First-principles data

When Mg3Cd3Sb4 (P-42m) is calculated with PBEsol, the lowest optical phonon frequency at Γ (imaginary shown as negative) is -41.20 cm⁻¹. When Mg6Zn2PN (P4/mmm) is calculated with PBE, the lowest optical phonon frequency at Γ (imaginary shown as negative) is -145.4 cm⁻¹. When Sb2SSeI2 (Pmn2_1) is calculated with SevenNet-0+D3(BJ) (machine-learned potential), the lowest optical phonon frequency at Γ (imaginary shown as negative) is 24.20 cm⁻¹. When TiAl2 (Fm-3m) (on the lattice of PtAl2) is calculated with PET-OMat-S (machine-learned potential), the lowest optical phonon frequency at Γ (imaginary shown as negative) is 291.7 cm⁻¹.